Simulation summary

crystal, method, remark, spin moment of Sm [μB], measured
rhombohedral samarium, rev-vdW-DF2, 4f moments left out, 0.00, "ordered moment = 0.1 μB (rhombohedral, for Sm)"